Calculated properties

## 4H-SiC (P63mc), Cl on C's site next to interstitial O, 4H polytype, charge 0, spin 1/2, on the quasi-cubic site of C, about Cs symmetry, nucleus: Si with 4 C at 1.90 to 1.91 Å, 3.38 Å from the atom with the most spin
HSE06 results
remark: the isotropic part lacks core polarization
smallest-magnitude principal value of the ²⁹Si hyperfine tensor: -51.0 MHz
²⁹Si A-tensor principal component of second-largest magnitude: -51.4 MHz
²⁹Si A-tensor eigenvalue of greatest magnitude: -58.2 MHz